Computed values

1. Hf₃Cu₄Si₄ (Immm), r2SCAN structure, axes a < b < c: PBEsol + Boltzmann transport with a constant relaxation time (remark: the same calculation in r2SCAN missed its lab check on Hall coefficients for a constant mean free path) low-field ordinary Hall constant at 295 K for a field applied along the a direction (positive if hole-like) -0.237 ×10⁻¹⁰ m³/C, initial slope dρ_H/dB of the ordinary Hall resistivity for B ∥ b at 295 K (negative if electron-like) 3.48 ×10⁻¹⁰ m³/C, low-field ordinary R_H (295 K, H ∥ c) 7.44 ×10⁻¹⁰ m³/C, direction-averaged ordinary low-field Hall coefficient R_H at 295 K (negative for electrons) 3.56 ×10⁻¹⁰ m³/C
2. amorphous SiO2 with 4.1 OH per nm², reaction [CHO2]* + Hf(NMe2)4 → NMe2* + [CHO2]Hf(NMe2)3 (Hf(NMe2)4 = tetrakis(dimethylamido)hafnium) at a full inhibitor layer of HCOOH (bound by HCOOH + OH* → CHO2* + H2O; 4.1 per nm²), less one molecule per cell,, 1.45 nm² cell, gas at 10 Pa: transition-state theory on ωB97M-V//r2SCAN+rVV10 (remark: not checked against measurements; a higher saddle may lie on the way; one patch of a glass that a learned potential made; the slab has a lower form; with estimated vibrations) log10(k/s⁻¹) from the adsorbed state at 250 °C 4.9
3. Si(100)-(2×1), with one H on each dimer atom, reaction Si-H* + Hf(MeCp)2Me(OMe) → Si-Hf(MeCp)2(OMe)* + CH4 (Hf(MeCp)2Me(OMe) = methoxo(methyl)bis(methylcyclopentadienyl)hafnium), 1.18 nm² cell, gas at 10 Pa: transition-state theory on HSE06-D3(BJ)//r2SCAN+rVV10 (remark: r2SCAN+rVV10 missed its lab check on sticking probabilities; with estimated vibrations) Arrhenius parameter E_a for the rate constant from the adsorbed state at 250 °C 1.28 eV, log10(k/s⁻¹) from the adsorbed state at 250 °C 0.9, log10 of the back-reaction rate constant in s⁻¹ at 250 °C 0.0, log10 of the reactive sticking coefficient at 250 °C -10.6
4. OH-terminated amorphous Al₂O₃ (7.2 OH nm⁻²), Br atom (no bond to the surface; accepting 3 H bonds from O) of reacted HBr (split into Br (with no bond to the surface) and H (on O)), coverage 0.90 per nm²: r2SCAN+rVV10 (remark: one small patch, and a learned potential made the glass; the surface is metastable, as it has a lower form; other products may be lower) minimum H-to-acceptor distance in H-bonds accepted from oxygen donors 2.03 Å, vertical offset Δz from the highest non-H atom of the pre-adsorption surface -0.3 Å